With PET-OMAD-S (machine-learned potential), we obtain for a neutral Au vacancy defect in Ca₃Au₂AgIn₃ (P31m) (27-atom cell, from the pure elements) an energy of formation of 1.5 eV. Calculations on a neutral Si vacancy in Ru5Si3 (P63/mcm) (32-atom cell, Si-rich) with PET-MAD-S 1.6 (machine-learned potential) yield an energy of formation of 2.9 eV. With r2SCAN, we obtain for Ba₄SrAu₂O₈ (I4/mmm) a unit-cell parameter a of 8.556 angstrom and a unit cell dimension c of 6.984 angstrom. Calculations on an In dopant on a Mn site (12-fold site) in antiperovskite Mn₄N (Pm-3m) (1 in 32) with LDA yield a N(E) within ~0.4 eV of E_F of 1.018 states/eV per atom, a spin polarization P close to the Fermi level of 0.18 %, a cell spin magnetic moment of 95.05 μB and a largest single-site spin moment (m_max) of 3.916 μB. Calculations on Ti2CoNiPt4Al4 (Cm) with HSE06 yield a theoretical band gap of 0.0 eV. With PBEsol, we obtain for MgYSc₂O (P4/mmm) a N(E) within ~0.4 eV of E_F of 0.799 states/eV per atom. Calculations on the neutral O interstitial in sudovikovite (PtSe₂) (27-atom cell, Se-rich) with rVV10 yield an energy of formation of -0.2 eV. Calculations on a neutral Ba vacancy (next to 8 Ba, 5 Ga and 2 Ge) in Ba4Ga3Ge (Pmm2) (32-atom cell) with vdW-DF3-opt2 yield a N(E) within ~0.4 eV of E_F of 0.886 states/eV per atom. Calculations on a (110) slab of VHfTaC₃ (I4mm) (4.4 Å film) with PBEsol yield a N(E) within ~0.2 eV of E_F of 0.462 states/eV per atom. Calculations on Pd₅InSe (P4/mmm) with LAK yield a N(E) within ~0.4 eV of E_F of 0.394 states/eV per atom. With BEEF-vdW, we obtain for an Ag dopant on a Cu site (10-fold site) in YHfCu₄ (P4/mmm) (12.5% Ag) a N(E) within ~0.4 eV of E_F of 0.441 states/eV per atom. Calculations on a (11-20) slab of Ca₄N₂BrI (R-3m) (7.4 Å film) with HISS+SOC yield an E_vac − E_VBM of 4.0 eV.